First-principles data

cubic V4SiSe4S4 (F-43m); r²SCAN+rVV10; ΔH_f: -1.0 eV per atom